crystal  space group  system  measured  functional  remark  result
NiZnAs  F-43m  -  -  MS1  -  D(E) averaged from about 0.2 eV below to about 0.2 eV above E$_{F}$ 0.384 states/eV per atom; mean magnitude of the group velocity on the Fermi surface 7.473 10⁵ m/s
Zn2N  P42/mnm  -  -  SCAN  -  D(E) averaged from about 0.2 eV below to about 0.2 eV above E$_{F}$ 0.418 states/eV per atom
C$_{4}$H$_{8}$CuN$_{2}$O$_{4}$  #14  at 4 GPa  -  r²SCAN+D3(BJ)  -  hole effective mass (harmonic mean over directions) 3.435 m₀; maximum local spin moment 0.668 Bohr magnetons
La$_{2}$RuAlO$_{6}$  #148  -  -  r²SCAN  -  D(E) averaged from about 0.2 eV below to about 0.2 eV above E$_{F}$ 0.426 states/eV per atom; DOS spin polarization near E$_{F}$ -99.83 %; maximum local spin moment 0.739 Bohr magnetons
Y$_{9}$Al$_{3}$SO$_{2}$  #164  +1.5% uniaxial strain along [0001], other dimensions held  -  r²SCAN  -  average nearest-neighbor distance 2.600 Å; shortest Al–neighbor distance in the first coordination shell 3.430 Å; maximum first-shell Al–neighbour separation r$_{max}$ 3.509 Å
PSeO  #139  -  -  PBEsol+D3(BJ)  -  formation energy per atom -0.28 eV atom⁻¹
HfMo$_{6}$P$_{4}$  #187  at 6 GPa  -  GGA-PBEsol  -  average volume per atom 14.1 Å3/atom
Y$_{3}$FeMg$_{5}$  #189  -  -  SevenNet-l3i5 (machine-learned potential)  not the ground state; doubtful: it relaxed to a cell whose proportions differ from the given one's by over 8%  formation energy per atom 0.03 eV atom⁻¹
Cu$_{2}$ZnGa$_{2}$S$_{5}$  #8  -  -  r²SCAN  -  m$_{e}$* 0.18 m₀
Mn$_{2}$C  #58  -0.8% uniaxial strain along [010]  -  MACE-MPA-0 (machine-learned potential)  -  strain energy 0.378 meV per atom; axial stress under uniaxial loading (tensile positive) -1.648 GPa
cubic perovskite BZO  -  -3% biaxial strain in the (110) plane, other dimensions held  unstrained BaZrO3 (cubic perovskite, Pm-3m): band gap 5.3 eV  HSE  -  calculated energy gap 4.72 eV
Ge$_{3}$Cl$_{4}$Br$_{2}$  #164  -  -  LDA  -  hole effective mass (harmonic mean over directions) 1.167 m₀
Ca$_{2}$TiO$_{4}$  #139  -  -  TASK  -  calculated energy gap 2.85 eV
SnP$_{2}$  #205  -  -  r²SCAN  -  Poisson's ratio (Voigt–Reuss–Hill average) 0.262; speed of sound (longitudinal, polycrystalline) 5.348 km s⁻¹; polycrystalline shear wave velocity 3.037 km s⁻¹; Debye temperature derived from elastic moduli 364.0 K
Hf3Pt2PdAl3  P-62m  -  -  optB88-vdW  -  formation energy per atom -0.95 eV atom⁻¹
Mg$_{3}$Lu$_{4}$Al  #123  -  -  AM05  -  D(E) averaged from about 0.2 eV below to about 0.2 eV above E$_{F}$ 0.823 states/eV per atom